Calculated properties

SiO2 (Ibam), holes by HSE06 with spin–orbit coupling => Seebeck coefficient at 300 K (doping 1e+18 per cm³) 776 μV/K, Seebeck coefficient at 300 K (doping 1e+19 per cm³) 578 μV/K, Seebeck coefficient at 300 K (doping 1e+20 per cm³) 380 μV/K, Seebeck coefficient at 300 K (doping 1e+21 per cm³) 183 μV/K
Al2Ge2O7 (C2/c), electrons by HSE06 with spin–orbit coupling => Seebeck coefficient at 300 K (doping 1e+18 per cm³) -376 μV/K, Seebeck coefficient at 300 K (doping 1e+19 per cm³) -188 μV/K, Seebeck coefficient at 300 K (doping 1e+20 per cm³) -56 μV/K
In1 O4 Ta1 (C2/m, no. 12), n-type conduction by r2SCAN with spin–orbit coupling => Seebeck coefficient at 300 K (doping 1e+18 per cm³) -450 μV/K, Seebeck coefficient at 300 K (doping 1e+19 per cm³) -256 μV/K, Seebeck coefficient at 300 K (doping 1e+20 per cm³) -96 μV/K, Seebeck coefficient at 300 K (doping 1e+21 per cm³) -27 μV/K
B1 TiC, n-type conduction by r2SCAN with spin–orbit coupling (remark: The undoped crystal's own electrons and holes change the coefficient by 10 μV/K or more up to 10²¹ per cm³ at 300 K, up to 10²¹ at 600 K and up to 10²¹ at 900 K, and the second set's often at heavier doping and lower temperature too. Those values hang on the overlap, and on giving electrons and holes the same relaxation time. r2SCAN can close a real gap. HSE06 gives these bands no gap) => Seebeck coefficient at 300 K (doping 1e+18 per cm³) -5 μV/K, Seebeck coefficient at 300 K (doping 1e+19 per cm³) -5 μV/K, Seebeck coefficient at 300 K (doping 1e+20 per cm³) -5 μV/K, Seebeck coefficient at 300 K (doping 1e+21 per cm³) -6 μV/K
cubic perovskite CsCdF3 (Pm-3m), holes by HSE06 with spin–orbit coupling => Seebeck coefficient at 300 K (doping 1e+18 per cm³) 696 μV/K, Seebeck coefficient at 300 K (doping 1e+19 per cm³) 497 μV/K, Seebeck coefficient at 300 K (doping 1e+20 per cm³) 299 μV/K, Seebeck coefficient at 300 K (doping 1e+21 per cm³) 105 μV/K
Ca2 F6 Zn1 (P21/c, no. 14), p-type conduction by HSE06 with spin–orbit coupling (remark: The holes are so heavy that they may hop rather than move in bands, which the calculation assumes) => Seebeck coefficient at 300 K (doping 1e+18 per cm³) 817 μV/K, Seebeck coefficient at 300 K (doping 1e+19 per cm³) 619 μV/K, Seebeck coefficient at 300 K (doping 1e+20 per cm³) 420 μV/K, Seebeck coefficient at 300 K (doping 1e+21 per cm³) 218 μV/K
Al1 O6 Sc1 Te1 (P-31c, no. 163), p-type conduction by r2SCAN with spin–orbit coupling => Seebeck coefficient at 300 K (doping 1e+18 per cm³) 783 μV/K, Seebeck coefficient at 300 K (doping 1e+19 per cm³) 585 μV/K, Seebeck coefficient at 300 K (doping 1e+20 per cm³) 387 μV/K, Seebeck coefficient at 300 K (doping 1e+21 per cm³) 196 μV/K
kotoite-type Cd3(BO3)2, n-type conduction by r2SCAN with spin–orbit coupling => Seebeck coefficient at 300 K (doping 1e+18 per cm³) -368 μV/K, Seebeck coefficient at 300 K (doping 1e+19 per cm³) -181 μV/K, Seebeck coefficient at 300 K (doping 1e+20 per cm³) -53 μV/K